Calculated properties

According to HSE06 hybrid DFT, Mg2ZnTe3 [Cc] has a computed energy gap of 2.93 eV. At the DD-r2SCANH level, DyGaO3 [Pnma] (remark: 4f levels left out) shows a computed energy gap of 6.94 eV. At the HSE06 hybrid DFT level, NaSi2N3 [Cmc21] shows a computed energy gap of 5.81 eV. According to G0W0 with spin-orbit coupling, P₄Se₅ [Pna2₁] has a computed energy gap of 3.07 eV. At the r2SCAN meta-GGA level, Gd2BiO2 [I4/mmm] shows a computed energy gap of 0.00 eV. According to HSE06 hybrid DFT, Sr3Zr2O7 [I4/mmm] has a computed energy gap of 4.75 eV. At the HSE06 hybrid DFT level, Na2Cu2Si4O11·2H2O [P-1] shows a computed energy gap of 4.46 eV. At the HSE06 hybrid DFT level, Ti₂SnO₆ [P3̄1m] shows a computed energy gap of 3.47 eV. At the G0W0 with spin-orbit coupling level, ZnC₅PO₃NH₆Cl₂ [P2₁/c] shows a computed energy gap of 6.36 eV. According to HSE06 hybrid DFT, NaSrYH₆ [P3] has a computed energy gap of 4.06 eV. According to G0W0 with spin-orbit coupling, BaV₂O₆ [C222] has a computed energy gap of 5.09 eV. According to HSE06 hybrid DFT, As2O5 [P212121] has a computed energy gap of 3.75 eV. According to r2SCAN+rVV10, ScNbN₂ [P6₃/mmc] has a computed energy gap of 0.06 eV. At the HSE06+D3 level, defect chalcopyrite CdGa2Te4 [I-4] shows a computed energy gap of 1.84 eV. According to r2SCAN meta-GGA, Mn₅GeB₂ [I4/mcm] has a computed energy gap of 0.00 eV. At the r2SCANh level, Cr2SiO4 [Fddd] shows a computed energy gap of 3.54 eV.